Simulation summary

We ran HSE06+D3(BJ)//r2SCAN+rVV10 on a lone Co adatom on an octahedrally coordinated (1T) HfSe2 monolayer (remark: the same calculation in r2SCAN+rVV10 missed its lab check on metal adatoms; functionals disagree on its spin) and found that its adsorption energy relative to the free atom (negative = bound) is -2.488 eV.

We ran HSE06+D3(BJ)//r2SCAN+rVV10 on a single Y adatom on clean InP(110) (remark: the same calculation in r2SCAN+rVV10 missed its lab check on metal adatoms; the adatom is metastable, as it's lower once it enters or rearranges the surface; it lies within the top layers, so is no ordinary adatom) and found that its adsorption energy relative to the free atom (negative = bound) is -4.847 eV.

We ran PBEsol on a single Cu adatom on monolayer h-BN under 3% of biaxial tension (remark: the same calculation in r2SCAN+rVV10 missed its lab check on metal adatoms) and found that its adsorption energy relative to the free atom (negative = bound) is -0.559 eV.

When a single Ag adatom on clean ZrN(100) is calculated with r2SCAN+rVV10 (remark: this method missed its lab check on metal adatoms; the program warned about an electronic state), the adsorption energy relative to the free atom (negative = bound) is -2.138 eV.

We ran rev-vdW-DF2 on a single Zn adatom on clean MgO(100) (remark: the same calculation in r2SCAN+rVV10 missed its lab check on metal adatoms) and found that its adsorption energy relative to the free atom (negative = bound) is -0.164 eV.

When one adsorbed Cr atom on an Ni(111) substrate is calculated with r2SCAN+rVV10 (remark: this method missed its lab check on metal adatoms), the adsorption energy relative to the free atom (negative = bound) is -2.769 eV.

When one adsorbed Zr atom on an Mo(211) substrate is calculated with r2SCAN+rVV10 (remark: this method missed its lab check on metal adatoms; the slab's magnetism may be an artefact), the adsorption energy relative to the free atom (negative = bound) is -6.460 eV.

We ran PBEsol on a single Cr adatom on Si(100)-(2×1), with one H on each dimer atom (remark: the same calculation in r2SCAN+rVV10 missed its lab check on metal adatoms; the adatom is metastable, as it's lower once it enters or rearranges the surface; it lies within the top layers, so is no ordinary adatom) and found that its adsorption energy relative to the free atom (negative = bound) is -2.274 eV.